First-principles data

compound, space group, functional, remark, formation energy from the elements [eV atom⁻¹]
rhombohedral LaPt4Al3, "R-3m, rhombohedral", r2SCAN-L, doubtful: it includes the strain energy of another functional's geometry, -1.10